Calculated properties

compound & case & method & remark & result \\
\hline
NH$_3$/Al$_3$Sc(111), Al/Sc-terminated surface & slab cell with a surface area of 1.16 nm² & RPBE//rev-vdW-DF2 & not checked against measurements & average chemisorption or physisorption energy per adsorbate at 0.9 per nm², negative if bound -0.65 eV; average chemisorption or physisorption energy per adsorbate at 3.4 per nm², negative if bound -0.51 eV; average chemisorption or physisorption energy per adsorbate at 4.3 per nm², negative if bound -0.33 eV; average chemisorption or physisorption energy per adsorbate at 5.2 per nm², negative if bound -0.20 eV \\
copper (111) surface with adsorbed N(CH$_3$)$_3$ & slab cell with a surface area of 0.9 nm² & r2SCAN+rVV10//rev-vdW-DF2 & - & average chemisorption or physisorption energy per adsorbate at 1.1 per nm², negative if bound -1.06 eV; average chemisorption or physisorption energy per adsorbate at 2.2 per nm², negative if bound -0.88 eV \\
an adlayer of CH3 on Si-terminated tetragonal WSi2(112) & 1.24 nm² cell & RPBE//rev-vdW-DF2 & not checked against measurements; the surface itself rearranges; at best metastable in rev-vdW-DF2 & average chemisorption or physisorption energy per adsorbate at 11.3 per nm², negative if bound -1.16 eV \\
an adlayer of NH3 on Co(0001) & 0.85 nm² cell & optB88-vdW//rev-vdW-DF2 & not checked against measurements; at best metastable in rev-vdW-DF2 & average chemisorption or physisorption energy per adsorbate at 7.1 per nm², negative if bound -0.43 eV \\
NH$_3$/RhAl(110), Al/Rh-terminated surface & slab cell with a surface area of 1.01 nm² & optB88-vdW//rev-vdW-DF2 & not checked against measurements; at best metastable in rev-vdW-DF2 & average chemisorption or physisorption energy per adsorbate at 5.9 per nm², negative if bound -0.52 eV \\
PF$_3$/CoSi(100), Co/Si-terminated surface & slab cell with a surface area of 1.17 nm² & r2SCAN+rVV10//rev-vdW-DF2 & not checked against measurements; the slab's lower magnetic state isn't used & average chemisorption or physisorption energy per adsorbate at 0.9 per nm², negative if bound -2.22 eV; average chemisorption or physisorption energy per adsorbate at 1.7 per nm², negative if bound -2.23 eV; average chemisorption or physisorption energy per adsorbate at 2.6 per nm², negative if bound -2.26 eV; average chemisorption or physisorption energy per adsorbate at 3.4 per nm², negative if bound -2.26 eV; average chemisorption or physisorption energy per adsorbate at 4.3 per nm², negative if bound -2.26 eV; average chemisorption or physisorption energy per adsorbate at 5.1 per nm², negative if bound -2.26 eV \\
rhodium (211) surface with adsorbed CO & slab cell with a surface area of 1.07 nm² & optB88-vdW//rev-vdW-DF2 & - & average chemisorption or physisorption energy per adsorbate at 14.1 per nm², negative if bound -1.57 eV; average chemisorption or physisorption energy per adsorbate at 15.0 per nm², negative if bound -1.45 eV \\
NO overlayer on tetragonal MoSi$_2$(110) (mixed Mo/Si termination) & slab cell with a surface area of 1.25 nm² & RPBE//rev-vdW-DF2 & not checked against measurements; at best metastable in rev-vdW-DF2; lies above a mixture of thinner and denser layers in rev-vdW-DF2 & average chemisorption or physisorption energy per adsorbate at 11.2 per nm², negative if bound -1.13 eV \\
CO adlayer on the Si-terminated PtSi(011) surface (axes b < a < c) & slab cell with a surface area of 1.58 nm² & r2SCAN+rVV10//rev-vdW-DF2 & not checked against measurements; the surface itself rearranges; at best metastable in rev-vdW-DF2 & average chemisorption or physisorption energy per adsorbate at 7.6 per nm², negative if bound -0.68 eV; average chemisorption or physisorption energy per adsorbate at 10.8 per nm², negative if bound -0.43 eV \\
layer of adsorbed NO on silicon-terminated CoSi$_2$ (111) & slab cell with a surface area of 1.12 nm² & r2SCAN+rVV10//rev-vdW-DF2 & not checked against measurements; at best metastable in rev-vdW-DF2; a forced packing, past saturation & average chemisorption or physisorption energy per adsorbate at 12.6 per nm², negative if bound -1.14 eV \\
an adlayer of CH3 on Si-terminated ZrSi2(021) (axes c < a < b) & 0.92 nm² cell & r2SCAN+rVV10//rev-vdW-DF2 & not checked against measurements & average chemisorption or physisorption energy per adsorbate at 1.1 per nm², negative if bound -2.79 eV; average chemisorption or physisorption energy per adsorbate at 2.2 per nm², negative if bound -2.74 eV; average chemisorption or physisorption energy per adsorbate at 3.3 per nm², negative if bound -2.64 eV; average chemisorption or physisorption energy per adsorbate at 5.5 per nm², negative if bound -2.41 eV; average chemisorption or physisorption energy per adsorbate at 6.6 per nm², negative if bound -2.31 eV; average chemisorption or physisorption energy per adsorbate at 7.6 per nm², negative if bound -2.16 eV \\
an adlayer of NO on Si/Ti-terminated C54-TiSi2(131) (axes a < b < c) & 1.11 nm² cell & r2SCAN+rVV10//rev-vdW-DF2 & not checked against measurements & average chemisorption or physisorption energy per adsorbate at 0.9 per nm², negative if bound -3.80 eV; average chemisorption or physisorption energy per adsorbate at 3.6 per nm², negative if bound -3.41 eV; average chemisorption or physisorption energy per adsorbate at 5.4 per nm², negative if bound -3.02 eV; average chemisorption or physisorption energy per adsorbate at 10.9 per nm², negative if bound -2.26 eV \\